Computed values

r2SCAN+SOC predicts that NbAsPCl13 (Cmc21) has an energy separation of the spin-split valence bands of 2 meV and an energy separation of the spin-split conduction bands of 0.00 meV. r2SCAN+SOC predicts that Zn4P6ON12 (I-43m, #217) has an energy separation of the spin-split valence bands of 0.00 meV and an energy separation of the spin-split conduction bands of 0.00 meV. r2SCAN+SOC gives RbTl2InBr4 (P2/m, #10) an energy separation of the spin-split valence bands of 0.00 meV, a valence-band linear Rashba/Dresselhaus spin-splitting coefficient of 0.00 eV Å, an energy separation of the spin-split conduction bands of 0.00 meV and a spin-splitting coefficient α for conduction electrons of 0.00 eV Å. r2SCAN+SOC gives LaAuOS (Cmme, #67) an energy separation of the spin-split valence bands of 0.00 meV, a valence-band linear Rashba/Dresselhaus spin-splitting coefficient of 0.00 eV Å, an energy separation of the spin-split conduction bands of 0.00 meV and a spin-splitting coefficient α for conduction electrons of 0.00 eV Å.